[RPBE ΔSCF on r2SCAN+rVV10 geometries] pristine molybdenum (110) substrate, O atom (bonded to C, and to 3 Mo of the surface) of intact adsorbed EtCOOH, 0.89 nm⁻² coverage (remark: not checked against measurements): core-level O 1s binding-energy shift (relative to O bonded to C in gaseous EtCOOH, after adding the adsorbate-free surface's work function) = -1.72 eV
[rev-vdW-DF2//r2SCAN+rVV10] OH-terminated amorphous SiO2 (4.1 OH nm⁻²), reaction O-H* + HfI4 → O-HfI3* + HI at a full inhibitor layer of trimethoxy(propyl)silane (bound by Si(nPr)(OMe)3 + H* → SiC5H13O2* + CH4O; 2.8 per nm²), less one molecule per cell,, 1.45 nm² periodic slab model (remark: not checked against measurements; one patch of a glass that a learned potential made; the slab has a lower form): ETS − E(separated reactants) = -0.45 eV, surface reaction barrier starting from the adsorbed state = 0.65 eV, increase in TS energy caused by the inhibitor, relative to the uninhibited surface, each at its best site = 0.14 eV, energy of the adsorbed products relative to the separated reactants = -0.82 eV, overall reaction energy, separated reactants to separated products = -0.53 eV
[DFT-HSE06] interstitial H in amorphous InGaZnO4, 168-atom sample no. 1 (remark: a learned potential made the glass; the activation energy is too high, to judge by measurements; the highest saddle's energy is only estimated): long-range migration enthalpy Em from the ground-state site, q = +1 = 1.45 eV
[DFT-HSE06] diamond-cubic Ge [Fd-3m, #227], phosphorus–fluorine defect pair (P_Ge–F_i), trigonal C_3v center with net charge 0, cell parameters taken from experiment (remark: the cell may be too small): shortest F–Ge bond length at the defect (64-site supercell, single k-point) = 2.050 Å, average distance between the defect P and its 3 neighbouring Ge atoms in a supercell of 64 lattice sites sampled at a single k-point = 2.405 Å
[r2SCAN with HSE06 band edges] 4H-SiC [P63mc], Bi on C's site, on the 2b site with 4 Si neighbours at a mean 1.88 Å (remark: this method missed its lab check on levels): zero-phonon transition energy for electron capture by the q = +2 defect = 2.79 eV, relaxation energy for electron capture in charge state +2 = 0.26 eV, average phonon energy for electron capture in charge state +2 = 86 meV, lower bound on the electron–phonon coupling strength (Huang–Rhys S) for electron capture at defect charge +2 = 3.0, classical NMP barrier (e⁻ capture, initial charge state +2) = 6.09 eV, emission FWHM at 300 K for electron capture in charge state +2 = 0.37 eV
[RPBE on rescaled rev-vdW-DF2 geometries] bromine incorporated at one Si lattice site 6.1 Å beneath the CoSi2(111) surface (Si-terminated) (remark: the same calculation in rev-vdW-DF2 missed its lab check on pure metals; the thin clean slab is slightly more stable with its upper planes slid): Br-for-Si substitutional energy with μ(Br) = E(HBr, gas) − ½E(H2, gas) and μ(Si) = E(solid Si) per atom = 3.71 eV
[DFT-r2SCAN] aluminum on the gallium site with added fluorine near the interface of a-Al2O3 on a-InGaZnO4, 6.3 Å deep in a-InGaZnO4, measured from interface 1 (remark: one site in one model; not checked against measurements): passivation reaction energy referenced to F2 molecules, with the Fermi level at mid-gap of amorphous InGaZnO4 (negative = exothermic) = -1.52 eV, reaction energy of passivation by HF with release of 1/2 H2, Fermi level at midgap of amorphous InGaZnO4 (negative = exothermic) = 1.30 eV
[DFT-PBEsol] TiO2 in its rutile form, stress-free, space group I212121, the ideal rutile cell's axes a ≤ b (remark: the same calculation in PBEsol on the r2SCAN+rVV10 structure missed its lab check; its symmetry isn't settled): a-axis high-frequency permittivity ε∞ = 7.29, high-frequency relative permittivity ε∞ in the b direction = 7.29, ε^∞_cc = 8.80
[PBE0-D3(BJ)//ωB97X-D3(BJ)] gaseous CrCp⁻, septet, anion of: (cyclopentadienyl)chromium (remark: the quintet is spin-contaminated, so the true gap may differ much): Eel(quintet) − Eel(septet) = 0.58 eV
[RPBE//r2SCAN+rVV10] rearranged form of fluorinated monoclinic ZrO2(-111), with F, after adsorbing 0.8 HF per nm², reaction HF(g) → HF(surface, split or whole), 1.33 nm² cell (remark: not checked against measurements; a rebuilt layer, which a real surface needn't reach): mean energy change of the reaction on going from zero to this coverage = -0.17 eV
[r2SCAN+rVV10] Pca2₁ HfO2 with 37.5% Ce on the cation sites, fully relaxed, one Hf20Ce12O64 SQS, uniform switching through the tetragonal P4_2/nmc structure (remark: not checked against measurements; the polar phase is strongly distorted): energy barrier to polarisation reversal, ΔEb = 4.1 meV per formula unit, ΔE between final and initial polarization states, E_final − E_initial, with dopants kept on their original sites = -8.3 meV per formula unit, ferroelectric polarization Ps along c, half of the total reversal 2P_s = 31.1 μC/cm²
[rev-vdW-DF2] substitutional Zn at the Al site 5.5 Å below the Al-terminated γ-TiAl(110) surface, indices in the basis of the four-atom cell's lattice vectors: Zn z-coordinate relative to the top atoms of the clean slab (positive towards vacuum) = -5.55 Å, off-site relaxation distance of zinc = 0.01 Å, closest zinc–aluminum contact distance = 2.79 Å, closest zinc–titanium contact distance = 2.83 Å, Bader charge of the zinc atom = -1.02 e, maximal displacement magnitude among host atoms = 0.02 Å